First-principles data

compound; symmetry; case; theory; remark; result
amorphous In-Ga-Zn oxide (In:Ga:Zn = 10:1:1); -; "In atom (bonded to 5 O; 3.20 Å from the defect) at an O vacancy with one H 2.5 Å away (charge -1; as H on metal; the missing O was bonded to 2 In and 1 Ga; the metals nearest to the vacant site are In at 1.4 Å, Ga at 1.6 Å, In at 2.2 Å, In at 3.2 Å and In at 3.5 Å)"; HSE06 on r2SCAN geometries; "such values missed their lab check, which had only other elements; a learned potential made the glass; metals trap two of the electrons, and in HSE06 such forms are almost never as stable as charge +1"; QCC C_Q for In-115 -257 MHz
amorphous indium gallium zinc oxide with an atomic ratio of In:Ga:Zn = 5:1:3; -; "O atom (bonded to 3 In; 3.31 Å from the defect) at an O vacancy with one H 2.5 Å away (charge -1; as H on metal; the missing O was bonded to 3 In and 1 Zn; the metals nearest to the vacant site are In at 1.6 Å, In at 1.8 Å, Zn at 2.7 Å, In at 2.7 Å and In at 3.3 Å)"; HSE06 on r2SCAN geometries; "such values missed their lab check; a learned potential made the glass; metals trap two of the electrons, and in HSE06 such forms are almost never as stable as charge +1"; NQCC C_Q for ¹⁷O 4.79 MHz
cleavage of HCOOH* into CHOH* and O* on the (0001) face of ruthenium predosed with 1.3 chd per square nanometre; -; 1.59 nm² cell, chd: 1,3-cyclohexadiene; optB88-vdW//rev-vdW-DF2; "the same calculation in rev-vdW-DF2 missed its lab check on clean surfaces' barriers; the search may have missed a lower arrangement of the layer; the clean surface's cell may differ in width"; change in transition-state energy from the clean surface, with both energies relative to the gas 0.06 eV
bare (001) surface of monoclinic WO₃; -; reaction MeOH → OMe* + H* (dissociative adsorption), cell cross-section 1.08 nm² parallel to the surface; transition-state theory on RPBE//r2SCAN+rVV10; "r2SCAN+rVV10 missed its lab check on barriers; the saddle may be that of another motion"; "log10(rate/s⁻¹) per free site from the gas at 1 Torr, 200 °C -11.4; log10(rate/s⁻¹) per free site from the gas at 1 Torr, 300 °C -9.2; log10(rate/s⁻¹) per free site from the gas at 1 Torr, 400 °C -7.7; log10 of the rate constant in s⁻¹ from the adsorbed state at 100 °C -5.9; log10 of the rate constant in s⁻¹ from the adsorbed state at 200 °C -1.9; log10 of the rate constant in s⁻¹ from the adsorbed state at 300 °C 0.7"
freestanding ZrO₂ membrane with (011) faces and 6 cation layers, derived from the polar oIII polymorph (Pca2_1); -; c as the polar axis, unpassivated; r2SCAN+rVV10; "not checked against measurements; it may have no barrier to the lower form; only metastable"; "mean bond length in cation plane 1 from the P+ surface 2.043 Å; mean bond length in cation plane 2 from the P+ surface 2.129 Å; mean bond length in cation plane 3 from the P+ surface 2.131 Å; mean bond length in cation plane 4 from the P+ surface 2.140 Å; mean bond length in cation plane 5 from the P+ surface 2.134 Å; mean bond length in cation plane 6 from the P+ surface 2.092 Å"
gaseous Sb(OMe)2; -; name: dimethoxoantimony; binary-encounter-Bethe (BEB) theory on G0W0 levels//ωB97X-D3(BJ); this method missed its lab check; peak electron-impact total ionization cross section (TICS) 14.2 Å²
(OH + H)/AlN(101̄0) at full coverage (one OH atop each surface Al, one H atop each surface N); -; band of the O-H stretch of weakly hydrogen-bonded OH bonded to Al (4 modes per cell) at the reacting site before the step O-H* + MoO2Cl2 → O-MoO2Cl* + HCl, cell covering 0.9 square nanometres; DFT-PBEsol; -; intensity-weighted average harmonic wavenumber 3617 cm^-1
amorphous In-Zn-O with In:Zn = 2:1; -; "O atom (bonded to 4 In; 3.55 Å from the defect) at two interstitial H from a split H2 (charge 0; as one H on metal and a hydroxyl; the metals nearest to either H are Zn at 1.6 Å, Zn at 2.4 Å, In at 2.5 Å, Zn at 2.6 Å and In at 2.7 Å)"; DFT-r2SCAN; "not checked against measurements; a learned potential made the glass; with the core hole its sign may differ"; "O 1s binding energy shift in the initial-state approximation, relative to the O mean in the pristine film -0.13 eV; defect-induced initial-state shift in the O 1s binding energy of the same atom 0.11 eV"
the reaction Si2Cl6* → SiCl2SiCl3* + Cl* on Si-terminated CoSi2(111) precovered with 0.7 iPr-dad per nm²; -; 1.49 nm² cell, iPr-dad: 1,4-diisopropyl-1,4-diazabutadiene; RPBE//rev-vdW-DF2; the clean surface's cell may differ in width; change in transition-state energy from the clean surface, with both energies relative to the gas 0.20 eV
substitutional C on an O site with added H near the amorphous Al₂O₃/amorphous InGaZnO₄ interface; -; in the amorphous InGaZnO₄, 6.9 Å away from interface 1; DFT-HSE06; "one site in one model; the passivant doesn't stay bonded at the defect; its depth differs with its charge"; integrated spin density in charge state +7 0.00 μ_B
pristine TiN(100); -; "surface Ti atom (bonded to 5 N, and to Si of the adsorbate; level with the adsorbate-free surface's top heavy atom) beside reacted SiMe2Cl2 (split into C2H6ClSi (on Ti) and Cl (on Ti)), adsorbate coverage of 0.86 per nm²"; r2SCAN+rVV10; other products may be lower; "minimum Ti–N bond length 2.11 Å; longest Ti-N bond distance 2.14 Å; interatomic distance of the Ti-Si bond (substrate to adsorbate) 2.62 Å"
tungsten; #229; atomic N adsorbate on the (110)-oriented surface, N line density of one atom per 8.2 Å of ledge, unreconstructed vicinal (5 4 1̄) face with ledges along [11̄1] and terraces 11.6 Å across; DFT-PBEsol; the same calculation in r2SCAN+rVV10 missed its lab check; "energy gain on moving from the preferred terrace site to the preferred step site (positive if more stable at the step) -0.08 eV; change in step line energy upon N segregation from the terrace to the step edge 10 meV/Å; log10 of the step-to-terrace site occupancy ratio (most stable site of each, dilute Boltzmann estimate at 25 °C) -1.4; log10 of the step-to-terrace site occupancy ratio (most stable site of each, dilute Boltzmann estimate at 200 °C) -0.9; log10 of the step-to-terrace site occupancy ratio (most stable site of each, dilute Boltzmann estimate at 400 °C) -0.6"
Cl-terminated Ge(001)-(2×1); -; reaction GeCl2(g) + Cl* → GeCl3* (insertion in a surface bond) at a surface Ge atom, cell cross-section 2.56 nm² parallel to the surface; transition-state theory on HSE06-D3(BJ)//r2SCAN+rVV10; not checked against measurements; "log10(rate/s⁻¹) per free site from the gas at 1 Torr, 300 °C -0.7; log10(rate/s⁻¹) per free site from the gas at 1 Torr, 400 °C -0.5; log10(rate/s⁻¹) per free site from the gas at 1 Torr, 500 °C -0.2; log10 of the rate constant in s⁻¹ from the adsorbed state at 300 °C 7.0; log10 of the rate constant in s⁻¹ from the adsorbed state at 400 °C 7.7; log10 of the rate constant in s⁻¹ from the adsorbed state at 500 °C 8.3"
a-HfO₂ on a-In₃GaZn₂O₈; -; "interstitial O (charge -2; 2.7 Å into the amorphous HfO2 from the interface; nearest its centre are O at 0.0 Å, Hf at 2.1 Å and Hf at 2.1 Å) in a stack"; PBEsol on HSE06 geometries; "atoms' shifts narrowly missed their lab check; one small model of the interface; includes a wider rearrangement of the stack; atoms move off their sites"; "O 1s ΔBE due to the defect (initial state, single atom, r = 2.9 Å from the defect centre) -0.22 eV; initial-state O 1s core-electron binding energy shift (ΔCEBE) induced by the defect on one atom lying 3.0 Å from its centre, the lower in value of 2 classes at that radius -0.45 eV; change in O 1s binding energy on introducing the defect (initial-state model, single atom, higher in value of 2 kinds of site 3.0 Å from the defect centre) -0.20 eV; Hf 4f ΔBE due to the defect (initial state, single atom, r = 3.2 Å from the defect centre) -0.49 eV; O 1s ΔBE due to the defect (initial state, single atom, r = 3.3 Å from the defect centre) -0.21 eV; O 1s ΔBE due to the defect (initial state, single atom, r = 3.5 Å from the defect centre) -0.27 eV"
perovskite BaZrO₃ supercell of 8 formula units with 2 Zr replaced by Y and 1 O removed; -; most stable configuration found, relaxed to zero stress, Pmm2, apc ≤ bpc ≤ cpc; r2SCAN+rVV10; "not checked against measurements; includes local shifts around the defects"; "average a-axis polar displacement of zirconium atoms 0.000 Å; b component of the average Zr polar displacement 0.025 Å; average polar displacement of Zr along c 0.000 Å"
gaseous SnEt2Cl; -; name: chlorodiethyltin; binary-encounter-Bethe (BEB) theory on G0W0 levels//ωB97X-D3(BJ); not checked against measurements; "electron-impact total ionization cross section (TICS) at 8 eV 0.000577 Å²; electron-impact total ionization cross section (TICS) at 10 eV 0.354 Å²; electron-impact total ionization cross section (TICS) at 12 eV 1.23 Å²; electron-impact total ionization cross section (TICS) at 15 eV 3.71 Å²; electron-impact total ionization cross section (TICS) at 20 eV 8.62 Å²; electron-impact total ionization cross section (TICS) at 30 eV 15.2 Å²"